DFT results

atomic H overlayer on the Al-Sc co-terminated (111) face of Al3Sc, 1.16 nm² cell
functional: rev-vdW-DF2
mean Bader charge per adsorbate (23.2 per nm²): -0.76 e

an adlayer of atomic Ti on Al-terminated Al3Ti(110), 1.4 nm² cell
functional: rev-vdW-DF2
remark: lies above a mixture of thinner and denser layers in rev-vdW-DF2; the program warned about an electronic state
mean Bader charge per adsorbate (12.9 per nm²): 0.30 e
work function (15.7 per nm²): 3.62 eV
mean Bader charge per adsorbate (15.7 per nm²): 0.20 e